Calculated properties

We ran r2SCAN meta-GGA on YN [P6_3/mmc] and found that its pressure coefficient of the highest zone-center phonon frequency is 5.36 cm⁻¹ per GPa, its mode Grüneisen parameter of the highest-frequency zone-center phonon is 1.68, its pressure derivative of the highest Raman-active phonon frequency is 5.36 cm⁻¹ per GPa, its γ_min for Γ-point modes with ω > 50 cm⁻¹ is 0.45, its bulk modulus under hydrostatic pressure is 137 GPa and its frequency of the highest optical mode at q = 0 neglecting LO–TO splitting is 438 cm-1.